Computed values

rutile-type PdF2 (No. 136)
functional: PBE
N(E) within ~0.2 eV of E_F: 0.774 states/eV per atom